Q: What does LDA give for the rubidium lithium zinc oxide RbLiZnO2 (space group C2/m) (remark: doubtful: it includes the strain energy of another functional's geometry)?
A: The heat of formation is -1.78 eV per atom.

Q: What does HSE06 give for the (100) facet of SrAg4 intermetallic (space group I4/mmm) (4.3 Å film) (remark: doubtful)?
A: The theoretical minimum direct energy gap is 0.453 eV.

Task: estimate the r2SCAN result for the (11-20) surface of KMnSbI6 (space group P312) (15.1 Å film) (remark: doubtful: the result may have an error that comes from the set-up or the analysis).
Answer: max. atomic spin moment ms 4.627 Bohr magnetons

Q: What does HSE06+D3(BJ) give for a sheet of Ga3SeS2 (space group Cm) (2 layers) (remark: doubtful)?
A: The E_vac − E_CBM is 3.35 eV.

Task: estimate the HSE12s result for the neutral platinum vacancy (V_Pt) in AlZn2PdPt2Ti3 (space group Amm2) (27-atom cell).
Answer: DOS near EF (about ±0.4 eV) 0.573 states/eV per atom

Task: estimate the LDA result for a free-standing 2D crystal of AlLiP2S6 (space group C2/c) (2 layers).
Answer: VBM depth below vacuum 6.61 eV

Task: estimate the LDA result for the (110) facet of NbFe2In intermetallic (space group Fm-3m) (4.3 Å film) (remark: doubtful).
Answer: WF 4.31 eV

Task: estimate the HISS result for the (010) surface of CdHgSe2 (space group Cm) (6.5 Å film).
Answer: theoretical E_gap 2.11 eV

Q: What does r2SCAN give for SnGePt2O8 (space group Immm)?
A: The density is 9.081 g/cc, the mean nearest-neighbour (NN) spacing is 1.945 angstrom, the lattice parameter a is 6.237 angstrom, the lattice constant b is 6.421 angstrom, the lattice constant c is 6.478 angstrom and the average distance from Sn to its 6 nearest neighbors is 2.036 angstrom.

Task: estimate the r2SCAN result for neutral interstitial copper (Cu_i) in US2O9 (space group P-1) (24-atom cell, from the pure elements).
Answer: energy of formation 0.45 eV

Q: What does r²SCAN+D3(BJ) give for tin on the zirconium site (Sn_Zr) (site 1 of 3) in Zr3SSe5 (space group P3m1) (1 in 12)?
A: The ΔE_sub is 4.11 eV.

Task: estimate the r2SCAN result for a neutral N vacancy (6-fold site) in Zr5TaC2N4 (space group P-6m2) (48-atom cell).
Answer: mean outward relaxation of the nearest neighbours around the defect 0.052 angstrom and max. displacement of host atoms 0.086 angstrom

Q: What does r²SCAN+D3(BJ) give for Sb3As5Se12 (space group Pm)?
A: The heat of formation is -0.16 eV per atom.

Task: estimate the HSE06 result for the (10-10) surface of MgYNi2Si2 (space group P-3m1) (7.0 Å film) (remark: doubtful: it includes the strain energy of another functional's geometry).
Answer: surface energy γ 1.99 J m⁻²

Task: estimate the r2SCAN result for cubic ReO3 (space group Pm-3m).
Answer: DOS near EF (about ±0.4 eV) 0.234 states/eV per atom

Task: estimate the PBEsol result for the (110) surface of BaAg2SiSe2Te2 (space group Fmm2) (14.5 Å film).
Answer: E_vac − E_CBM 4.06 eV

Task: estimate the PBEsol result for the (001) surface of Sr2ZnO3 (space group C2/c) (17.7 Å film).
Answer: surface energy γ 1.02 J m⁻²

Q: What does PBEsol+SOC give for the (001) facet of CoPd2 intermetallic (space group Immm) (16.2 Å film)?
A: The WF is 4.74 eV.

Task: estimate the PET-OMAD-S (machine-learned potential) result for Zr substituting for Hf (3-fold site) in Hf5Co2Sb (space group Fmmm) (1 in 20).
Answer: ΔE_sub -0.08 eV

Task: estimate the r2SCAN result for a (100)-oriented zircon-type ytterbium orthovanadate surface (10.5 Å film).
Answer: net magnetic moment μ 0.17 μB/atom

Task: estimate the HSE06 result for the (110) facet of Ta5VMo4 intermetallic (space group P4/mmm) (4.5 Å film) (remark: doubtful: it includes the strain energy of another functional's geometry).
Answer: surface energy γ 2.91 J m⁻²

Task: estimate the PET-OMat-S (machine-learned potential) result for nickel on the platinum site (Ni_Pt) (site 1 of 3) in lanthanum platinum aluminum silicide La2Pt4Al3Si (space group P-4m2) (1 in 16).
Answer: ΔE_sub 1.30 eV

Q: What does r2SCAN give for a (11-20)-oriented AlCaAsO surface (space group P63mc) (9.7 Å film)?
A: The surface energy γ is 0.89 J m⁻².

Q: What does r2SCAN give for a neutral sulfur interstitial (S_i) in magnesium scandium sulfide MgScS2 (space group R-3m) (28-atom cell)?
A: The DOS near EF (about ±0.4 eV) is 0.331 states/eV per atom.